First-principles data

Formula, Symmetry, System, Method, "r_min(Ti–Se), charge state q = +2 [Å]", "Ti displacement from the ideal lattice site, charge state +2 [Å]", "r_min(Ti–Se), charge state q = +1 [Å]", "Ti displacement from the ideal lattice site, charge state +1 [Å]", "r_min(Ti–Se), charge state q = 0 [Å]", "Ti displacement from the ideal lattice site, charge state 0 [Å]"
ordered Mg0.25Zn0.75Se, "P-43m, No. 215", "zinc-site titanium, atomically ordered alloy", DD-RSH-CAM, 2.39, 0.01, 2.47, 0.01, 2.58, 0.00